Calculated properties

compound & space group & functional & result \\
\hline
Sr₄Mg₃Ga intermetallic & #123 & DFT (r2SCAN) & Fermi-level DOS projected onto Sr 4d orbitals (per eV per Sr atom) 0.86; Fermi-level DOS projected onto Ga 4s orbitals (per eV per Ga atom) 0.036; Fermi-level DOS projected onto Ga 4p orbitals (per eV per Ga atom) 0.75 \\
BaAuGe (barium gold germanide) & #187 & DFT (r2SCAN) & Fermi-level DOS projected onto Ba 5d orbitals (per eV per Ba atom) 0.60; Fermi-level DOS projected onto Au 5d orbitals (per eV per Au atom) 0.21; Fermi-level DOS projected onto Ge 4s orbitals (per eV per Ge atom) 0.026; Fermi-level DOS projected onto Ge 4p orbitals (per eV per Ge atom) 1.36 \\